Computed values

DFT-LDA predicts that a two-dimensional structure of MoSeTe (+2.4% biaxial strain in its plane) (remark: doubtful) has a hole mass (harmonic mean over directions) of 0.584 m_e.
r2SCAN meta-GGA predicts that KMnH3 (Pm-3m, #221) (remark: doubtful) has a hole mass (harmonic mean over directions) of 6.155 m_e.
DFT (PBE) predicts that PbHfO2S (P4/mmm) (remark: doubtful) has a hole mass (harmonic mean over directions) of 0.287 m_e.
DFT-LDA gives ScBi2SbS6 (R3m, #160) a hole mass (harmonic mean over directions) of 0.350 m_e.